DFT results

LaYO2(O2) [Cm] by a fit to the RPA's screening (on r2SCAN's bands) => inverse range of the dielectric screening 1.43 Å⁻¹
Sc24Al40O95Te [P1] by DFT-r2SCAN => crystal density 3.89 g/cm³, energy above the convex hull of competing phases 67 meV per atom, E_coh 6.63 eV/atom
MgHgSi2As4 [I-4] by derived from HSE06, and from the study of doping limits (r2SCAN, against HSE06's band edges) => separation of the n-type and p-type Fermi-level pinning energies 1.33 eV
YZnAsO [P4/nmm], (102) surface by r2SCAN+rVV10 => IP 3.9 eV
inverse spinel nickel gallate [Imma], (211) face by DFT-r2SCAN (remark: may be polar) => specific surface energy 1.7 J/m2
AgGa3As2Te2 [P-4m2] by DFT-r2SCAN => optical dielectric constant calculated with r2SCAN 11.53
Ba4Mo3O10 [P21] by DFT-HSE06 => maximum local magnetic moment 1.31 μ_B, magnetization 0.00 T
Ba7PbW8O32 [I-4] by B3LYP => total magnetic moment per atom 0.0 μ_B/atom